crystal  space group  system  method  remark  result
zincite (zinc monoxide)  -  Au-on-Zn substitution, net spin 0 μB at charge +1 and 1 μB at charge 0  DFT-HSE06  a lower electronic state was found; one vibration describes it poorly; such barriers missed their lab check, and real ones can be far lower  height of the crossing point above the initial-state minimum in the configuration coordinate diagram, electron capture at q = +1 0.06 eV; non-radiative electron-capture barrier by Marcus theory, starting from charge state +1 0.00 eV; classical barrier for hole capture at charge state 0 (configuration-coordinate diagram) 0.01 eV; Marcus barrier for hole capture in charge state 0 0.05 eV
diamond cubic elemental silicon  Fd-3m  In–Ga defect pair (In<sub>Si</sub>–Ga<sub>Si</sub>), net spin 1 μB at charge -1 and 0 μB at charge -2  DFT-HSE06  the pair isn't bound at some charges; such barriers missed their lab check, and real ones can be far lower  height of the crossing point above the initial-state minimum in the configuration coordinate diagram, electron capture at q = -1 0.03 eV; non-radiative electron-capture barrier by Marcus theory, starting from charge state -1 0.03 eV; Marcus barrier for hole capture in charge state -2 1.17 eV
zinc-blende gallium monoarsenide  F-43m  Na-on-Ga substitution, net spin 0 μB at charge 0 and 1 μB at charge -1  DFT-HSE06  the spin is unsure; may be a broken-symmetry spin state; from an extrapolated curve; such barriers missed their lab check, and real ones can be far lower  classical barrier for hole capture at charge state -1 (configuration-coordinate diagram) 0.00 eV; Marcus barrier for hole capture in charge state -1 0.00 eV
4H-carborundum  -  complex of a vanadium-on-Si substitution and a Cl-on-C substitution, on the quasi-cubic site of C and the quasi-cubic site of Si, net spin 3 μB at charge +1 and 2 μB at charge 0  DFT-HSE06  the spin is unsure; depends on the cell's size; from an extrapolated curve; such barriers missed their lab check, and real ones can be far lower  classical barrier for hole capture at charge state 0 (configuration-coordinate diagram) 2.32 eV